{"compound": "Pt5AlGe", "space_group": "P4/mmm", "method": "optB88-vdW", "enthalpy of formation [eV per atom]": -0.50}
{"compound": "MnCuAgSiTe4", "space_group": "I-4", "method": "r2SCAN", "enthalpy of formation [eV per atom]": -0.22}
{"compound": "La2NaC3O9F", "space_group": "P-6m2", "method": "r2SCAN", "enthalpy of formation [eV per atom]": -2.57}
{"compound": "GaIn4P2Sb3", "space_group": "R3m", "method": "LDA", "remark": "doubtful: it includes the strain energy of another functional's geometry", "enthalpy of formation [eV per atom]": -0.09}
{"compound": "Li4Sr3SnSiN6", "space_group": "Cm", "method": "PBEsol", "enthalpy of formation [eV per atom]": -0.75}
{"compound": "AlInSc2N4", "space_group": "Cmmm", "method": "PET-OMAD-S+D3(BJ) (machine-learned potential)", "enthalpy of formation [eV per atom]": -1.36}
{"compound": "SnAg5", "space_group": "R32", "method": "HSE06", "remark": "doubtful: it includes the strain energy of another functional's geometry", "enthalpy of formation [eV per atom]": -0.02}
{"compound": "Pb3GeTe8", "space_group": "P422", "method": "PET-MAD-S 1.6 (machine-learned potential)", "enthalpy of formation [eV per atom]": -0.18}
{"compound": "Ga5PAs3Sb", "space_group": "Imm2", "method": "LAK", "remark": "doubtful: it includes the strain energy of another functional's geometry", "enthalpy of formation [eV per atom]": -0.42}
{"compound": "ZnPd2Sc", "space_group": "P4/mmm", "method": "r2SCAN", "enthalpy of formation [eV per atom]": -0.74}
{"compound": "InAlSi2S6", "space_group": "Cm", "method": "r2SCAN+D3(BJ)", "enthalpy of formation [eV per atom]": -0.81}
{"compound": "Nb2TaN3", "space_group": "P4/mmm", "method": "MACE-MPA-0 (machine-learned potential)", "enthalpy of formation [eV per atom]": -0.75}